First-principles data

HfZrMg10 (space group C2/m) by r2SCAN meta-GGA → N(E) within ~0.4 eV of E_F 0.601 states/eV per atom, highest zone-center phonon frequency of the computed cell 278.9 1/cm, enthalpy of mixing ΔH_mix from the Cmmm end members HfMg5 and ZrMg5 0.307 meV/atom